compound	symmetry	method	remark	calculated binding energy of the exciton that the optical gap counts [eV]
Na4CaCd3Zr2O10	P1	the Wannier-Mott model (on r2SCAN's masses and permittivity)	by the Wannier-Mott model	0.34
AgZn2GaS4	Pmn2_1	the Wannier-Mott model (on r2SCAN's masses and permittivity)	by the Wannier-Mott model	0.06
TlLaO3	Pnma	the Wannier-Mott model (on r2SCAN's masses and permittivity)	by the Wannier-Mott model	0.16
Sc2Zr4O8Se2S	P-3m1	the Wannier-Mott model (on r2SCAN's masses and permittivity)	by the Wannier-Mott model	0.16
BaSi2As2	P4_2mc	the Wannier-Mott model (on r2SCAN's masses and permittivity)	by the Wannier-Mott model	0.02